First-principles data

With r2SCAN meta-GGA, we obtain for ZnBeO2 (No. 26) a ΔE_f of -2.2 eV per atom.
Calculations on C20H4B2F10 (No. 2) with HSE06+D3 yield a ΔE_f of -0.6 eV per atom.